1. interstitial H in amorphous In-Ga-Zn oxide (In:Ga:Zn = 3:1:1), 168-atom sample no. 2, Fermi level at the conduction band minimum, against ½H2: HSE06 (relaxed in HSE06) (remark: a learned potential made the glass; not checked against measurements) formation energy at the most stable site in charge state -1 (hydride only at charge -1) 0.80 eV
2. alpha-Al₂O₃ (space group R3̄c, no. 167), complex of F substituting for O and Y substituting for Al (FO–YAl), charge 0, spin 1/2, about C1 symmetry, nucleus: Al with 6 O at 1.77 to 2.00 Å, 3.6 Å from the atom with the most spin: PBEsol on HSE06 geometries (remark: this charge is never the stable one) aluminum-27 nuclear quadrupole coupling eQV_zz/h -7.44 MHz, Voronoi spin population of the atom 0.007 electrons
3. amorphous InGaZnO₄ quenched at 270 K/ps, Zn atom (bonded to 4 O; 3.91 Å from the defect) at an O vacancy holding one H (charge -1; as H on metal; the missing O was bonded to 1 In, 1 Ga and 2 Zn; nearest metals Ga at 1.7 Å, Zn at 1.9 Å, In at 2.1 Å, Zn at 2.2 Å and Zn at 3.4 Å): LAK on r2SCAN geometries (remark: such values missed their lab check; a learned potential made the glass; metals trap two of the electrons, and in HSE06 such forms are almost never as stable as charge +1; the sign means little, as η is near 1) ⁶⁷Zn quadrupolar coupling constant C_Q 24.8 MHz
4. (Sr, Hf) co-doped layered hexagonal GaN with 4.17% Sr and 4.17% Hf on the cation sites, layers held flat, stress-free, Ga₄₄Sr₂Hf₂N₄₈ SQS supercell, one configuration: r2SCAN+rVV10 unit-cell volume per cation site 23.06 Å^3, c/a axial ratio 1.405
5. amorphous InGaZnO_x (In/Ga/Zn molar ratio 2/3/1), O atom (bonded to 2 Ga; to 3 Ga without the defect; 1.68 Å from the defect) at interstitial H (charge -1; as a hydroxyl; nearest metals Ga at 2.3 Å, Zn at 2.5 Å, In at 2.6 Å, Ga at 3.1 Å and In at 3.1 Å): LAK on r2SCAN geometries (remark: such values missed their lab check; a learned potential made the glass; metals trap two of the electrons, and in HSE06 such forms are almost never as stable as charge +1; includes a lasting rearrangement of the glass) nuclear quadrupole coupling constant C_Q of ¹⁷O -4.21 MHz
6. gaseous XeF2, name: xenon difluoride: G0W0@ωB97X-D3(BJ)//ωB97X-D3(BJ) binding energy of occupied level 1, counted from the highest, with levels of like energy grouped 12.7 eV
7. gaseous GeH(OH)2, name: hydridodihydroxogermanium: binary-encounter-Bethe (BEB) theory on G0W0 levels//ωB97X-D3(BJ) (remark: not checked against measurements) electron impact energy at maximum σ_ion 80 eV
8. Al₂Au (space group Fm3̄m, no. 225), vacancy-assisted Mn migration, on the Al sublattice, in a pair with one Al vacancy: RPBE on r2SCAN geometries (remark: the same calculation in r2SCAN missed its lab check) activation energy for diffusion with a frozen-in vacancy concentration 0.84 eV
9. Rh(CH₂CHCH₂)₃ on NH/Rh(111) at a precoverage of 3.8 NH/nm², A = 1.57 nm²: rev-vdW-DF2 shortest rhodium-rhodium bond from adsorbate to surface 2.99 Å, d(Rh–H) in the adsorbate 1.82 Å
10. W(110) covered by a half-monolayer O adlayer in threefold hollows, (2×1) periodicity, recoil ejection of W from the surface, outward kick perpendicular to the surface on the W atom (10 W-W plus 2 W-O surface bonds, 1.14 Å below the top atom), 1.13 nm² supercell at 0 K, one trajectory after 14.23 eV recoil: r2SCAN molecular dynamics site-projected magnetic moment of the W (atomic spheres) at 14.84 fs 0.00 μ_B, site-projected magnetic moment of the W (atomic spheres) at 27.92 fs 0.86 μ_B, site-projected magnetic moment of the W (atomic spheres) at 44.95 fs 2.17 μ_B, site-projected magnetic moment of the W (atomic spheres) at 62.92 fs 2.42 μ_B, site-projected magnetic moment of the W (atomic spheres) at 80.92 fs 2.66 μ_B, site-projected magnetic moment of the W (atomic spheres) at 104.92 fs 3.63 μ_B
11. zinc-blende ZnS (space group F4̄3m, no. 216), interstitial Ti atom (Tiᵢ): DD-RSH-CAM (remark: a lower state may be missing; less sure for a partly filled d or f shell; this method missed its lab check) E(+3/+2) - E_VBM 0.69 eV, E_CBM - E(+3/+2) 3.40 eV, E(+2/+1) - E_VBM 2.60 eV, E_CBM - E(+2/+1) 1.50 eV
12. Co (space group P6₃/mmc, no. 194), (011̄2) surface, slab t = 16.0 Å, (1×1) relaxed, layer spacing at cut d = 0.97 Å: PBEsol workfunction 4.62 eV; vs lab value: Co (phase not stated): work function 5 eV (clean surface in vacuum)
13. polar Pca2_1 Hf₀.₅Zr₀.₅O₂(001) slab between the (110) faces of two tungsten electrodes shorted together, N = 8 cation planes, ordered solid solution, bcc W coherently strained to the film, abrupt single-domain slab, P measured from cubic Fm-3m fluorite, one monolayer of Pt in place of the top electrode's first plane, polarized toward the top interface: HSE06 band edges on the r2SCAN+rVV10 line-up (remark: this method missed its lab check; an electrode reconstructed) conduction-band offset from the electrode Fermi level (P away from the interface) 2.18 eV, φ_Bn at the interface where P points from the film into the electrode 3.57 eV, depth of the valence-band maximum below the electrode Fermi level (P away from the interface) 3.65 eV, hole Schottky barrier height with polarization pointing toward the interface 2.25 eV
14. amorphous In-Ga-Zn oxide (In:Ga:Zn = 10:1:1), O atom (neighbours In at 2.05 Å (which has 5 O), In at 2.07 Å (6 O), In at 2.12 Å (5 O)), defect-free, quenched sample 5, 1 eV broadening, energy scale calibrated to ZnO's measured peak: LAK with a full core hole on r2SCAN geometries (remark: not checked against measurements; a learned potential made the glass) peak absorption cross section at the oxygen K edge (1st peak out of 2) 1.08 Mb, O K-edge absorption cross section at the 2nd of 2 peaks 0.58 Mb
15. Ge (space group Fd-3m), cleavage on the (111) plane, cut between atomic planes 2.46 Å apart: r2SCAN largest site magnetic moment with the two halves pulled rigidly apart by 1.9 Å 0.23 μ_B, largest site magnetic moment with the two halves pulled rigidly apart by 2.6 Å 0.27 μ_B, largest site magnetic moment with the two halves pulled rigidly apart by 3.6 Å 0.28 μ_B, maximum local magnetic moment at large rigid separation 0.28 μ_B
16. amorphous Ga-Zn oxide (Ga:Zn = 2:1), O atom (neighbours Ga at 1.82 Å (which has 5 O), Zn at 1.90 Å (4 O), Zn at 1.94 Å (4 O)), defect-free, quenched sample 3, 1 eV broadening, energy scale calibrated to ZnO's measured peak: r2SCAN with a full core hole (remark: not checked against measurements; a learned potential made the glass) peak absorption cross section at the oxygen K edge (1st peak out of 3) 0.86 Mb, O K-edge absorption cross section at the 2nd of 3 peaks 1.07 Mb, σ_abs at the 3rd of 3 O K-edge peaks 0.56 Mb
17. reaction SiH3CH3* → CH3* + SiH3* on Co/Si-terminated CoSi(100) precovered with 1.9 (EtCp) per nm², A = 1.56 nm²: r2SCAN+rVV10//rev-vdW-DF2 (remark: the same calculation in rev-vdW-DF2 missed its lab check on clean surfaces' barriers; the clean surface was searched harder than the layer; the slab's lower magnetic state isn't used; the clean surface's cell may differ in width; the clean surface's value is doubtful) difference in gas-referenced transition-state energy between the covered and clean surfaces (covered − clean) 0.13 eV
18. Ta_Al substitution at the CSL Σ5 (310)[001] symmetric tilt boundary in θ CuAl₂, area per solute atom of 0.91 nm²: RPBE (remark: not checked against measurements) Rice-Wang strengthening energy per solute atom (positive = strengthening, negative = embrittling), solute in its most stable site on either fracture surface 0.29 eV
19. otherwise clean Si(001)-(2×1) with one C substituent in the nearest equivalent top site unbonded to the site, reaction SiH2Cl* → SiHCl* + H* (decomposition of an adsorbed fragment; the group's H moves to a surface Si atom that is three or more bonds from its site, and its Si atom bonds to a surface C atom that is two bonds from its site) at the two atoms of one dimer (Si-SiH2Cl and Si-Cl), surface supercell of 2.36 nm²: rev-vdW-DF2//r2SCAN+rVV10 (remark: not checked against measurements; the reference surface relaxed to a lower form) reaction energy ΔE -0.32 eV
20. perovskite BaTiO₃ with 2 Gd substituting for Ba and 1 Ba vacancy per 8 formula units, lowest-energy configuration found, zero stress, space group P4mm, pseudocubic axes with a ≤ b ≤ c: LDA (remark: not checked against measurements; functionals give different forms of the perovskite cell; includes local shifts around the defects) average polar displacement of Ti along a 0.000 Å, mean Ti polar displacement ⟨u_b⟩ 0.000 Å, mean Ti polar displacement along the c axis 0.228 Å
21. GaAs, Ga-on-As antisite defect (GaAs), total spin moment of 0 μB in the 0 charge state and 1 μB in the -1 charge state: HSE06 (remark: the spin is unsure) total mass-weighted distortion ΔQ (0/-1) 3.38 amu^½ Å, ΔR_max between charge states 0 and -1 0.31 Å
22. amorphous In-Ga-Zn oxide (In:Ga:Zn = 1:2:1), Ga atom (bonded to 4 O; 3.18 Å from the defect) at an O vacancy (charge 0; the missing O was bonded to 2 Ga and 2 Zn; nearest metals Ga at 1.3 Å, Zn at 1.8 Å, Zn at 2.0 Å, Ga at 2.4 Å and Ga at 3.2 Å): r2SCAN (remark: such values missed their lab check; a learned potential made the glass; includes a lasting rearrangement of the glass) nuclear quadrupole coupling constant C_Q of ⁷¹Ga 11.1 MHz, asymmetry η_Q of the quadrupole coupling tensor 0.15
23. α-cristobalite SiO2(101) with 4.9 single silanols per nm², band of the Si-O stretch of OH bonded to Hf and Si (mixed with the torsion of OH bonded to Si; 2 modes per cell) at the reacting site before the step Hf-O-H* + SiH(NMe2)3 → Hf-O-SiH(NMe2)2* + HNMe2 (earlier: HfCl4 binds at O-H and loses Cl as HCl, then H2O replaces the grafted group's Cl with OH, releasing HCl (three times)), 1.6 nm² cell: r2SCAN+rVV10 (remark: such values missed their lab check in r2SCAN+rVV10) intensity-weighted centroid of the harmonic frequencies 843 cm^-1, harmonic frequency with H replaced by D 731 cm^-1
24. AlN, complex of B substituting for Al and a N interstitial (B(Al)–Nᵢ), q = +3, point group Cs: RPBE at r2SCAN's lattice (remark: the structure may be metastable in r2SCAN) smallest bond length r(N–N) in the defect center 1.312 Å, average distance between the defect B atom and 3 neighboring N atoms 1.464 Å
25. HfO2 (space group Pca21), F on O's site next to Zr on Hf's site, charge 0, spin 1/2, on the O site with 3 Hf at a mean 2.10 Å, about C1 symmetry, nucleus: Zr with 6 O at 2.10 to 2.38 Å and 1 F at 2.21 Å, part of the defect and with the most spin: PBEsol on HSE06 geometries (remark: not checked against measurements; the electron may be partly the host's own) quadrupolar coupling constant of ⁹¹Zr 23.3 MHz
26. bare RuAl(110), ordered monolayer of the amine C4H11N (R-NH2 → RNH2*, R = butyl), 3.19 molecules per nm², 2 per cell: optB88-vdW on rev-vdW-DF2 geometries (remark: not checked against measurements; r2SCAN+rVV10's magnetism here may be an artefact) energy change per molecule on reaction of the gas with the uncoated surface (negative if energy is released) -1.46 eV
27. a 2-atom Fe cluster on bare InP(110), lowest form found, including any reaction with the surface: HSE06+D3(BJ)//r2SCAN+rVV10 (remark: the same calculation in r2SCAN+rVV10 missed its lab check; an atom lies within the surface; the lowest form lies wholly beneath the top layer; it reacts with the surface, and a lower structure may well be missing) island binding energy per atom with respect to well-separated adatoms (> 0 if bound) -0.38 eV, E_b = (E_slab + n E_atom − E_cluster/slab)/n 2.87 eV
28. amorphous InGaZnO_x (In/Ga/Zn molar ratio 1/3/6), O atom (bonded to 1 Ga and 2 Zn; 3.54 Å from the defect) at an O vacancy holding one H (charge -1; as H on metal; the missing O was bonded to 2 Ga and 2 Zn; nearest metals Zn at 1.8 Å, Zn at 2.2 Å, Ga at 2.7 Å, Ga at 3.1 Å and Ga at 3.4 Å): HSE06 on r2SCAN geometries (remark: such values missed their lab check; a learned potential made the glass; it may ionize in a larger cell; metals trap two of the electrons, and in HSE06 such forms are almost never as stable as charge +1; the sign means little, as η is near 1) nuclear quadrupole coupling constant C_Q of ¹⁷O 4.39 MHz
29. Ni(111) with an adatom, reaction Ni(tfac)* + Htfac(g) → Ni(tfac)2* + 0.5 H2(g) (tfac = trifluoroacetylacetonate) at the added Ni atom (originally bonded to 3 Ni), cell area 1.30 nm²: r2SCAN+rVV10 (remark: not checked against measurements; crowded by its periodic images) reaction energy of the ligand uptake step -2.47 eV
30. monoclinic HfO₂(001) slab confined between the (001) faces of two Ti₃AlC electrodes, O atom (bonded to 1 Si at 1.63 Å, 1 Hf at 2.04 Å and 1 Ti at 2.07 Å; bonded to the added Si; 2.0 Å into the monoclinic HfO2(001) from the electrode's outer plane) at Si on Hf's site (2.9 Å into the monoclinic HfO2(001) from the electrode's outer plane) in a stack: PBEsol ΔSCF on r2SCAN geometries (remark: atoms' shifts narrowly missed their lab check; one small model of the interface; the stack's own moments are left out; the shift's zero is unsure by a few tenths of an eV) O 1s core-level shift relative to the mean binding energy 3 to 5.5 Å from the metal in defect-free monoclinic HfO₂(001) 0.30 eV, initial-state part of the O 1s XPS chemical shift, measured from the mean line position 3–5.5 Å away from the metal in (001)-oriented monoclinic HfO₂ with the defect absent 0.18 eV, final-state (screening) component of the O 1s binding-energy shift with respect to the mean peak position 3–5.5 Å from the metal in monoclinic HfO₂(001) without the defect 0.12 eV
31. amorphous Ga-Zn-O with Ga:Zn = 1:2, Ga atom (neighbours O at 1.82, 1.82 and 1.88 Å; H at 1.58 Å; nearest metal Zn at 3.07 Å; 1.58 Å from the defect) at an O vacancy holding one H (charge 0; as H on metal; the missing O was bonded to 2 Ga and 1 Zn; nearest metals Ga at 1.7 Å, Ga at 2.0 Å, Zn at 2.1 Å, Zn at 2.5 Å and Zn at 3.4 Å): LAK on r2SCAN geometries (remark: a learned potential made the glass; this form is never the stable one in HSE06) s-orbital spin population in the atom's PAW sphere 0.016 electrons, p-projected spin density integrated over the atomic PAW sphere 0.022 electrons, local d spin magnetization in the PAW sphere 0.004 electrons
32. amorphous InGaZnO_x (In/Ga/Zn molar ratio 1/4/1), O atom (bonded to 2 Ga and 2 Zn; 2.46 Å from the defect) at an O vacancy holding two H (charge 0; as two H on metals; the missing O was bonded to 3 Ga and 1 Zn; nearest metals Ga at 1.7 Å, Ga at 2.0 Å, Ga at 2.4 Å, Zn at 2.7 Å and Ga at 3.5 Å): LAK on r2SCAN geometries (remark: such values missed their lab check; a learned potential made the glass) nuclear quadrupole coupling constant C_Q of ¹⁷O -2.91 MHz